Within HSE06 hybrid DFT, the (10-10) surface of Mg4Rh2PtAu [R-3m] (3.8 Å film) is found to have a calculated band gap of 0.00 eV.
Within DFT (PBEsol), a (10$\bar{1}$0) slab of Nb$_{2}$TiC [P6$_{3}$/mmc, No. 194] (8.0 Å thin film) is found to have a calculated band gap of 0.00 eV.
Within HISS+SOC, the (010) surface of TiTa2Mo [Immm] (9.2 Å film) is found to have a calculated band gap of 0.00 eV.
Within HISS, a (11$\bar{2}$0) slab of Bi$_{2}$AlGa [R3m, No. 160] (11.2 Å thin film) is found to have a calculated band gap of 0.65 eV.
Within r2SCAN meta-GGA, a (110) slab of Cu$_{8}$Fe [I4/mmm, No. 139] (10.7 Å thin film) (remark: not the ground state) is found to have a calculated band gap of 0.00 eV.
Within HSE06 hybrid DFT, a (110) slab of CoRuZrSc [P4mm, No. 99] (9.0 Å thin film) is found to have a calculated band gap of 0.00 eV.
Within BLYP+D3(BJ), ZnGe$_{2}$O$_{5}$ [C2/c, No. 15] is found to have a calculated band gap of 1.88 eV.
Within SOGGA11, PtPd$_{2}$Co [R3m, No. 160] is found to have a calculated band gap of 0.00 eV.
A (11$\bar{2}$0) slab of Ni$_{2}$CoIrSc$_{4}$ [R$\bar{3}$m, No. 166] (11.1 Å thin film) was studied in HSE06 hybrid DFT, where its calculated band gap equals 0.00 eV.
Within MGGAC, CuNiZr$_{4}$ [I422, No. 97] is found to have a calculated band gap of 0.00 eV.
Within HSE06 hybrid DFT, a (010) slab of Zn$_{2}$HgS$_{3}$ [Fdd2, No. 43] (5.9 Å thin film) is found to have a calculated band gap of 2.84 eV.
A thin (001)-oriented layer of In$_{2}$PdCa (≈8-Å-thick layer) was studied in HSE06 hybrid DFT, where its calculated band gap equals 0.00 eV.
Within GW (G0W0 from HSE06), SrBa$_{3}$O$_{4}$ [Amm2, No. 38] is found to have a calculated band gap of 3.43 eV.
Within HSE06 hybrid DFT, GaPt$_{2}$Zr$_{2}$ [C2/c, No. 15] is found to have a calculated band gap of 0.00 eV.
Within HSE12, MoMnP$_{2}$ [P6$_{3}$/mmc, No. 194] is found to have a calculated band gap of 0.00 eV.
Within HSE06 hybrid DFT, La3RhPt2Sn3 [P-62m] is found to have a calculated band gap of 0.00 eV.
A (11-20) film of RhCo3Pt (about 8 Å thick) was studied in HISS, where its calculated band gap equals 0.00 eV.
Within MS0, Al$_{2}$InSe$_{3}$ [C2/m, No. 12] is found to have a calculated band gap of 2.03 eV.
Within HSE06 hybrid DFT, the (110) surface of PbSn2SSe2 [I4/mmm] (8.9 Å film) is found to have a calculated band gap of 0.71 eV.
Within HSE06 hybrid DFT, a (11$\bar{2}$0) slab of In$_{2}$Pd$_{4}$LaMg [R$\bar{3}$m, No. 166] (11.3 Å thin film) is found to have a calculated band gap of 0.00 eV.
Within HSE06 hybrid DFT, Pt$_{2}$Ir$_{2}$La$_{2}$P$_{3}$ [I$\bar{4}$m2, No. 119] is found to have a calculated band gap of 0.00 eV.
GaNb$_{4}$Ge [P4/mcc, No. 124] was studied in optB88-vdW, where its calculated band gap equals 0.00 eV.
Within HSE06 hybrid DFT, a (100) slab of V$_{2}$Ta$_{3}$C$_{5}$ [C2/m, No. 12] (17.7 Å thin film) is found to have a calculated band gap of 0.00 eV.
Within r2SCAN meta-GGA, a (0001) slab of Ag$_{7}$Pd$_{2}$ [P$\bar{3}$1m, No. 162] (6.9 Å thin film) is found to have a calculated band gap of 0.00 eV.
Ge$_{2}$TeS$_{3}$ [C2, No. 5] was studied in HSE06 hybrid DFT, where its calculated band gap equals 2.64 eV.
Rb2MgHF3 [Immm] was studied in HISS+SOC, where its calculated band gap equals 6.58 eV.
A (11$\bar{2}$0) slab of HgK$_{2}$Cs$_{2}$Sb$_{2}$ [R$\bar{3}$m, No. 166] (6.1 Å thin film) was studied in DFT (PBEsol), where its calculated band gap equals 0.76 eV.
Within HSE06 hybrid DFT, a (100) slab of Zn$_{3}$CaGe$_{2}$ [C2/m, No. 12] (21.5 Å thin film) is found to have a calculated band gap of 0.00 eV.
NiCoZrHf [Amm2, No. 38] was studied in r2SCAN meta-GGA, where its calculated band gap equals 0.00 eV.
The (11-20) surface of MgPbSSe [P-6m2] (4.0 Å film) was studied in HSE06 hybrid DFT, where its calculated band gap equals 2.76 eV.
SrSb$_{2}$ [P2$_{1}$/m, No. 11] was studied in WC, where its calculated band gap equals 0.00 eV.
A thin (110)-oriented layer of Cu$_{2}$RhMg$_{3}$ (≈9-Å-thick layer) was studied in HSEsol, where its calculated band gap equals 0.00 eV.